LAK on r2SCAN geometries predicts that an O atom (bonded to 3 In and 1 Ga; 3.39 Å from the defect) at interstitial H (charge -1; as H on metal; nearest metals Ga at 1.6 Å, Ga at 1.8 Å, Ga at 2.6 Å, Zn at 2.7 Å and Zn at 3.4 Å) in a-InGaZnO4 (low density, 5.24 g/cc) (remark: such values missed their lab check; a learned potential made the glass; usually not the lowest form at this charge) has a ¹⁷O quadrupole coupling C_Q (eQV_zz/h) of 2.08 MHz.